First-principles data

At the r²SCAN+rVV10 level, the reaction N-H* + ZrCl4 → N-ZrCl3* + HCl (first ligand exchange) on Si(100)-2×1 slab with one NH2 on every dimer atom on one side of the row and one H on every dimer atom on the other (simulation box cross-sectional area: 1.18 nm2) (remark: not checked against measurements) shows an adsorption energy E_ads of the reactant (negative = exothermic) of -1.81 eV, an E_rxn (non-interacting reactants to non-interacting products) of 0.01 eV, an overall reaction energy at the most favourable site found (isolated reactants → isolated products) of -0.06 eV, a reaction energy from isolated reactants to adsorbed products (before desorption) of -0.69 eV and an E_des of the gas-phase product of 0.70 eV.
At the rev-vdW-DF2//r²SCAN+rVV10 level, the reaction SiH2Cl2(g) + H* → SiHCl2* + H2(g) (exchange with a surface group; the two bonds swap partners) at a surface Ge atom on H/Ge(110) (slab model with a 1.36 nm² lateral cell) (remark: not checked against measurements) shows an E_ads before reaction (negative = bound) of -0.22 eV, a reaction energy with both reactants and products at infinite separation of -0.38 eV, a reaction energy from separated reactants to adsorbed products, before desorption of -0.42 eV and a desorption energy of the gas-phase product of 0.05 eV.
At the ωB97M-V//r²SCAN+rVV10 level, the reaction O-H* + Mn(EtCp)2 → O-Mn(EtCp)* + EtCpH (first ligand exchange) on α-cristobalite SiO2(101) with single silanols (one OH per surface Si) at 4.9 per nm² (slab model with a 1.63 nm² lateral cell) (remark: not checked against measurements; the gas's spin state is unsure) shows an E_ads before reaction (negative = bound) of -1.08 eV, a reaction energy with both reactants and products at infinite separation of -0.18 eV, a reaction energy from separated reactants to separated products, best site found of -0.81 eV and a reaction energy from separated reactants to adsorbed products, before desorption of -1.39 eV.
At the HSE06-D3(BJ)//r²SCAN+rVV10 level, the reaction C3H8(g) → CH(CH3)2* + H* (dissociative adsorption; CH(CH3)2 goes to the Ga rest atom and H to the Ga adatom) at an adatom and the nearest rest atom (bare Ga and bare Ga) on clean GaN(0001)-(2×2) with Ga adatoms (slab model with a 1.05 nm² lateral cell) (remark: not checked against measurements) shows an E_ads before reaction (negative = bound) of -0.44 eV and a reaction energy with the separated reactants as the zero of energy, to the product of -0.47 eV.
According to r²SCAN+rVV10, the etch step (*Ge)(*GeH)(*Si)Si(OH) + H2O(g) → (*Ge)(*Si)Si(OH)2 + *GeH2 (H2O breaking the Si-Ge dimer bond) on H-terminated Si0.5Ge0.5(100)-(2×1) with one H per dimer atom (scission of the 2.46 Å bond at the Si center initially coordinated by one O (1.66 Å), one Si (2.36 Å) and two Ge (2.40, 2.46 Å), 1.22 nm² cell) (remark: not checked against measurements; one random arrangement of the alloy) has an adsorption energy E_ads before reaction (negative = exothermic) of -0.48 eV and a product energy minus the sum of the isolated reactant energies of -1.06 eV.
At the ωB97M-V//r²SCAN+rVV10 level, the reaction SiH2(g) + CH3* → CH2(SiH3)* (insertion in a surface bond) at a surface Si atom at a step's edge on otherwise H-covered 4H-SiC(000-1) with bilayer steps (a neighbouring Si bears H, 2.62 nm² cell) (remark: not checked against measurements; a structure isn't fully relaxed) shows an E_ads before reaction (negative = bound) of -0.43 eV and a reaction energy with the separated reactants as the zero of energy, to the product of -2.42 eV.
At the HSE06-D3(BJ)//r²SCAN+rVV10 with a ωB97M-V cluster correction level, the etch step (*N)2(*NH)Si(SH) + H2O(g) → (*N)2Si(OH)(SH)···*NH2 (H2O adding across the Si-N back bond (to *NH)) on NH2/NH-terminated β-Si3N4(0001) (6.0 NH2/nm², 6.0 NH/nm²) (simulation box with 1.50 nm² in-plane area) (remark: not checked against measurements) shows an adsorption energy E_ads before reaction (negative = exothermic) of -0.40 eV and a product energy minus the sum of the isolated reactant energies of 0.79 eV.
According to r²SCAN+rVV10, the ligand transfer O* + NbF5 → O-NbF4* + F*, which hands F to a top Hf atom (originally bonded to 6 O) on adsorbate-free m-HfO2(-111) (periodic surface cell, 1.31 nm² in area) (remark: not checked against measurements) has an E_ads before reaction (negative = bound) of -3.50 eV, a reaction energy with the separated reactants as the zero of energy of -3.46 eV and a ΔE_rxn (separated reactants → product, most favourable site found) of -3.91 eV.